DFT results

When LaAu2Al (R-3m) is calculated with DFT (PBEsol), the ΔE_f is -0.71 eV per atom.
We ran HSE06 hybrid DFT on tetragonal Cu4Bi (#87) and found that its minimum optical phonon frequency ω_min at the Γ point (imaginary modes negative) is 78.84 1/cm.
We ran DFT (PBEsol) on monoclinic Ag2MnSiS3Se (#8) and found that its hole eff. mass (directional harmonic avg.) is 0.993 mₑ, its Hill-averaged shear modulus G_H is 16.98 GPa, its isotropic Young's modulus in the Voigt–Reuss–Hill (VRH) scheme is 46.86 GPa, its largest local spin magnetic moment μ_spin is 4.122 μB, its Poisson's ratio (Voigt–Reuss–Hill average) is 0.380 and its longitudinal acoustic velocity (polycrystalline average) is 4.354 km/s.
We ran r2SCAN+D3(BJ) on tetragonal HfTiPd6Zn4 (#139) and found that its electronic density of states near the Fermi level (within about 0.4 eV) is 0.484 states/eV per atom.
When rhombohedral PbBi2S4 (#166) is calculated with rVV10, the hole eff. mass (directional harmonic avg.) is 0.418 mₑ, the Hill-averaged shear modulus G_H is 23.87 GPa, the isotropic Young's modulus in the Voigt–Reuss–Hill (VRH) scheme is 60.09 GPa, the single-crystal elastic constant C11 is 90.90 GPa and the single-crystal elastic constant C12 is 27.49 GPa.
We ran r2SCANh+SOC on monoclinic In2AlSb3 (#8) and found that its calculated VBM–CBM gap is 0.82 eV.
We ran DFT (PBEsol) on monoclinic BaPb2V6O18 (#5) ([001]–[010] shear strain: +3%) (remark: without LO-TO splitting) and found that its top zone-centre optical mode is 965 1/cm.
We ran LAK on monoclinic Y3GaSe2 (#12) and found that its electronic density of states near the Fermi level (within about 0.4 eV) is 0.229 states/eV per atom.
When MoAs (P-6m2) (-3% uniaxial strain along [0001]) is calculated with rSCAN, the calculated VBM–CBM gap is 0.00 eV.
When Al3BAs4 (Pmm2) is calculated with GFN1-xTB (tight binding), the V/N is 19.3 Å³/atom.
We ran OFR2 on monoclinic Ir2Pd3 (#12) and found that its V/N is 14.4 Å³/atom.
When tetragonal CaOsO4 (#88) is calculated with r2SCAN+rVV10, the V/N is 12.7 Å³/atom.
When tetragonal Cd2AsI (#122) (at a pressure of 2 GPa) is calculated with r2SCAN meta-GGA, the minimum optical phonon frequency ω_min at the Γ point (imaginary modes negative) is 21.74 1/cm.
When rhombohedral HgSnCl6 (#148) is calculated with DFT (PBEsol), the conduction-band effective mass is 0.40 mₑ.
When monoclinic ordered Rb1.25K0.75S (#6) is calculated with PET-MAD-S 1.6 (machine-learned potential), the bulk modulus is 18 GPa.
We ran DFT (PBEsol) on tetragonal Cd3SnTe4 (#121) (remark: without LO-TO splitting) and found that its top zone-centre optical mode is 145 1/cm.